DFT results

V5W4 [P-3m1], Mo substituting for W (next to 8 V), 1 in 16 by PET-OMAD-S (machine-learned potential) -> substitution energy E_sub -0.10 eV
PtMn [P4/mmm], V substituting for Pt, 1 in 16 by HSE06 (remark: doubtful: it includes the strain energy of another functional's geometry) -> substitution energy E_sub 2.32 eV
GaFe [R3̄m, no. 166], Cu at the Fe position (site 1 of 3), sublattice concentration 1/13 by r²SCAN+rVV10 (remark: doubtful: it includes the strain energy of another functional's geometry) -> substitution energy E_sub 0.69 eV
In4AlAs3Sb2 [R3m], Te substituting for Sb (next to 4 In), 1 in 8 by r2SCAN -> substitution energy E_sub 0.00 eV
Co₇Zr₄Ge₆ [Im3̄m, no. 229], Ni at the Ge position, sublattice concentration 1/12 by r²SCAN+rVV10 -> substitution energy E_sub 1.61 eV
WGe₂ [I4/mmm, no. 139], Ag at the W position, sublattice concentration 1/9 by PBEsol -> substitution energy E_sub 1.94 eV
Zn₅Pt₅La₂ [Pmmm, no. 47], Fe at the Pt position (next to 6 Zn), sublattice concentration 1/10 by r²SCAN+rVV10 -> substitution energy E_sub 2.02 eV
In₄PdSr [P2₁/m, no. 11], Ca at the Sr position, sublattice concentration 1/4 by PBEsol -> substitution energy E_sub 0.14 eV
Cu2CoCrO4 [C2/m], Ga substituting for Cr, 1 in 4 by r²SCAN+rVV10 -> substitution energy E_sub 1.07 eV
ferroelectric NbLiO₃, Pt at the Li position, sublattice concentration 1/14 by r2SCAN -> substitution energy E_sub 7.21 eV
2H-TaS₂ [P6₃/mmc, no. 194], Zr at the Ta position, sublattice concentration 1/8 by r²SCAN+rVV10 (remark: doubtful: it includes the strain energy of another functional's geometry) -> substitution energy E_sub -0.85 eV
chalcopyrite CdGeAs2 [I-42d], P substituting for As, 1 in 16 by PBEsol -> substitution energy E_sub -0.06 eV
Zr2PdAl3 [R-3m], Ti substituting for Zr, 1 in 8 by PET-MAD-S 1.6 (machine-learned potential) -> substitution energy E_sub 0.53 eV
Sn₃Ti₅ [P6₃/mcm, no. 193], Bi at the Ti position (8-fold site), sublattice concentration 1/20 by HSE06 -> substitution energy E_sub 3.64 eV
IrSr₆Ba₈ [R3̄, no. 148], K at the Ba position (12-fold site), sublattice concentration 1/16 by optB88-vdW (remark: doubtful: it includes the strain energy of another functional's geometry) -> substitution energy E_sub -0.01 eV
Rb₂TeO₂F₄ [I4/m, no. 87], Cs at the Rb position, sublattice concentration 1/8 by GAM -> substitution energy E_sub -0.01 eV